DFT results

## low-density amorphous InGaZnO4 (5.24 g/cm³), In atom (bonded to 5 O; 3.97 Å from the defect) at an O vacancy (charge +2; the missing O was bonded to 2 Ga and 1 Zn; nearest metals Ga at 2.3 Å, Ga at 2.8 Å, Zn at 3.4 Å and In at 4.0 Å)
LAK on r2SCAN geometries results
remark: such values missed their lab check, which had only other elements; a learned potential made the glass
¹¹⁵In quadrupolar coupling constant C_Q: 155 MHz

## NH3 adsorbed on GaN(0001), with OH on three in four of the top Ga atoms and H2O on the rest, coverage 0.95 per nm², intact
rev-vdW-DF2//r2SCAN+rVV10 results
remark: not checked against measurements; the slab has an unscreened polarization field; the surface is metastable, as it has a lower form; at best metastable, as a reacted form is lower in r2SCAN+rVV10
E_slab+ads − E_slab − E_ads,free: -0.60 eV

## amorphous In-Ga-Zn oxide (In:Ga:Zn = 1:3:2), O atom (bonded to 1 In and 2 Ga at 1.82 to 2.12 Å), defect-free, quenched sample 1
HSE06 on r2SCAN geometries results
remark: such values missed their lab check; a learned potential made the glass
¹⁷O QCC (C_Q): 4.58 MHz

## unsupported 3-cation-layer ZrO2 (-111) slab cleaved from the monoclinic P21/c phase, after in-plane lattice relaxation, areas referred to the as-cut slab, bare surfaces
r2SCAN+rVV10 results
remark: the same calculation in HSE06 missed its lab check; the k-mesh can miss a band edge
IP (bulk VBM, average of both sides): 7.16 eV

## gaseous Me2C=CH2, name: isobutene
binary-encounter-Bethe (BEB) theory on Hartree-Fock orbitals with an ωB97M-V threshold results
remark: not checked against measurements
total cross section for ionization by electron impact at 70 eV: 10.2 Å²
total cross section for ionization by electron impact at 100 eV: 9.95 Å²
total cross section for ionization by electron impact at 200 eV: 7.87 Å²
total cross section for ionization by electron impact at 500 eV: 4.59 Å²
total cross section for ionization by electron impact at 1000 eV: 2.78 Å²

## Al2Au (space group Fm-3m, No. 225), random vacancies on the Au sublattice, defect-to-lattice-site ratio 5.8:100, corresponding to 17% of the gold positions
r2SCAN on PBEsol geometries results
remark: many defects may have changed form on relaxing
approximate relative contribution of aluminum to the PDOS at E_F: 45 %
approximate relative contribution of gold to the PDOS at E_F: 55 %

## reaction Pt(CH3)2(CO)* → Pt(CH3)2* + CO* on Si-terminated PtSi(011) (axes b < a < c)
rev-vdW-DF2 results
TS Pt···C distance (bond cleavage): 3.14 Å
ν‡ (magnitude of the imaginary frequency, fixed slab): 7 cm-1
q_ads(TS), net Bader charge: -1.02 e
E_ZPE(TS) − E_ZPE(IS): -0.04 eV

## single Cu adatom at a close-packed step of Rh(100)
transition-state theory on RPBE with PBEsol's prefactor results
remark: the same calculation in r2SCAN+rVV10 missed its lab check on barriers
Γ_edge per path for hops along the step foot at 25 °C: 310000 s⁻¹
Γ_edge per path for hops along the step foot at 100 °C: 8.6e+06 s⁻¹
Γ_edge per path for hops along the step foot at 250 °C: 3.8e+08 s⁻¹
Γ_edge per path for hops along the step foot at 400 °C: 3.2e+09 s⁻¹

## atomic H adsorbed on clean Ag(111), coverage of 0.87 nm⁻²
r2SCAN+rVV10 results
shortest bond from adsorbate H to surface Ag: 1.91 Å

## C in place of one Ti atom 2.2 Å below the TiN(100) surface, carbon relaxes away from the ideal site
RPBE on rescaled rev-vdW-DF2 geometries results
remark: the same calculation in rev-vdW-DF2 missed its lab check on pure metals; metastable, as a structure with a displaced host atom lies over 1 eV lower
ΔE for host + CH4(g) → host with C in place of one Ti + 2 H2(g) + Ti(s): 8.14 eV

## C2H6 on Si-terminated MnP-type RhSi(011), axes b < a < c
RPBE//rev-vdW-DF2 results
remark: the same calculation in rev-vdW-DF2 missed its lab check
chemisorption or physisorption energy (negative if bound): 0.16 eV
formation energy relative to CH4(g) and H2(g): 0.98 eV

## Ni replacing Si at the Σ5 (210) symmetric tilt boundary about [001] in fluorite-structured NiSi2, areal concentration: one antisite defect in every 1.30 nm²
DFT-PBEsol results
remark: not checked against measurements; the cut leaves faces that lie above the crystal's plain ones
antisite-induced change in the ideal work of separation, per antisite atom, in the Rice-Wang model (negative if cohesion is weakened), without migration of the antisite atom to another surface site: 0.95 eV